An O atom (neighbours Ga at 1.88 Å (which has 5 O), In at 2.09 Å (4 O), In at 2.11 Å (6 O); 3.06 Å from the defect) at an O vacancy (charge +1; the missing O was bonded to 3 In and 1 Zn; nearest metals In at 2.2 Å, In at 2.3 Å, Zn at 2.6 Å, In at 2.6 Å and Ga at 3.3 Å) in amorphous In-Ga-Zn-O (In:Ga:Zn = 4:1:1) was studied in HSE06 on r2SCAN geometries (remark: a learned potential made the glass; it may ionize in a larger cell; this form is never the stable one in HSE06), where its integrated s spin density within the atom's PAW sphere equals 0.006 electrons and its p-projected spin density integrated over the atomic PAW sphere equals 0.036 electrons. S substituting for Si at the coincidence interface of C54 TiSi2(001) with two sheets of graphene (one solute atom per 0.59 nm², matched at 1:4 surface cells, rotated by 0.1°, graphene strained by -2.8% and -3.4%, with a the shortest axis and c the longest) was studied in rev-vdW-DF2 (remark: the same calculation in r2SCAN missed its lab check; an idealized interface, with no sites tried inside the graphene), where its solute-induced change in the work of separation per solute atom in the Rice-Wang model, solute on the TiSi<sub>2</sub> side after fracture (negative = embrittling) equals -0.17 eV. Within scalar-relativistic r2SCAN, an isolated neutral Na–Bi atom pair (most stable electronic state found within the spin-unrestricted approach) (remark: spin-contaminated, so the true ground state's may differ) is found to have a net unpaired electron count at an internuclear distance of 0.25 Å of 0.00 and a net unpaired electron count at an internuclear distance of 0.8 Å of 0.00. Within ωB97M-V/SMD//B3LYP-D4 with no outer waters, aqueous-phase [Sn(NO<sub>3</sub>)(H<sub>2</sub>O)<sub>3</sub>]+ (roughly square pyramidal, singlet, ligand bound by 2 O; ligand, in any protonation state: nitrate) is found to have an orbital energy of the HOMO of -10.446 eV, a LUMO energy (may be a diffuse state) of 0.267 eV, a ΔE<sub>solv</sub> (continuum model) of -371.3 kJ mol⁻¹ and a dipole moment (origin at the center of mass) of 14.08 D. Within DFT-HSE06, Li on Al's site in α-Al2O3 (R-3c) (in its lowest form at each charge) (remark: the supercell may bias an open shell's anisotropy; not checked against measurements) is found to have a gradient of formation energy against tensile biaxial strain, (001) plane, charge -1, p-type limit (E<sub>F</sub> at VBM) of -188 meV/%, a rate of change of the formation energy with uniaxial-stress tensile strain along [100], q = -1, Fermi energy at the valence band edge, lowest value over orientations of -68 meV/% and a max. dE_f/dε over orientations (uniaxial stress ∥ [100], tensile ε > 0, q = -1, E<sub>F</sub> = E<sub>VBM</sub>) of -64 meV/%. the gas-phase dissociative ionization e⁻ + CoMe(CO)2 → CoMe(CO)⁺ + CO + 2 e⁻ was studied in PBE0-D3(BJ)//ωB97X-D3(BJ) (remark: not checked against measurements), where its thermodynamic energy threshold E<sub>thr</sub> at 0 K equals 8.77 eV. Within DFT-r2SCAN, a Ga atom (neighbours O at 1.84, 1.88 and 1.89 Å; H at 1.64 Å; nearest metal Zn at 3.08 Å; 1.64 Å from the defect) at an O vacancy holding one H (charge +1; as H on metal; the missing O was bonded to 1 In, 1 Ga and 1 Zn; nearest metals Ga at 1.8 Å, Zn at 2.0 Å, In at 2.5 Å, Zn at 3.3 Å and In at 3.8 Å) in amorphous In-Ga-Zn-O (In:Ga:Zn = 5:1:6) (remark: such values missed their lab check; a learned potential made the glass; the sign means little, as η is near 1) is found to have a ⁷¹Ga C_Q of -16.5 MHz and an EFG tensor asymmetry of 0.99. a freestanding (110)-oriented tetragonal ZrO<sub>2</sub> (P42/nmc) thin film with a thickness of 2 cation layers (hkl in the 3.6 × 3.6 × 5.2 Å cell setting, O → 2 F substitution at a coverage of 2 per 26 Å² on each surface) was studied in LDA on r2SCAN+rVV10 geometries (remark: not checked against measurements), where its energy of the parent bulk crystal relative to the bulk monoclinic (P21/c) phase equals 54.7 meV per cation.